First-principles data

Mg5Pd (space group Cmmm) by r2SCAN => unscreened plasma energy of free electrons 6.69 eV, least unscreened plasma energy over polarisations 6.09 eV, lowest plasmon 11.54 eV, plasmonic quality −ε1/ε2 at 633 nm 0.80, sunlight absorbed by an opaque piece 25 %, daylight through a 10 nm film 18 %
LaCu4P2 (space group #166) by r2SCAN => unscreened plasma energy of free electrons 3.80 eV, least unscreened plasma energy over polarisations 3.44 eV, lowest plasmon 15.65 eV, interband onset 0.61 eV, sunlight absorbed by an opaque piece 53 %, daylight through a 10 nm film 26 %